DFT results

| formula | case | theory | remark | core-level Ni 2p3/2 binding-energy shift (relative to the substrate's own line) [eV] |
|---|---|---|---|---|
| clean (010)-oriented NiSi surface (Pnma convention, b shorter than a and c) | surface Ni atom (bonded to 4 Si, and to Cl of the adsorbate; 0.1 Å above the adsorbate-free surface's top heavy atom; one of 2 alike) beside intact adsorbed MoCl5, coverage 0.89 per nm² | RPBE ΔSCF on r2SCAN+rVV10 geometries | its lab check passed, but had no case like this; the thin slab distorts; the surface is metastable, as it has a lower form; partly dissociated, with a bond stretched by over 18%; at best metastable, as a reacted form is lower | -0.87 |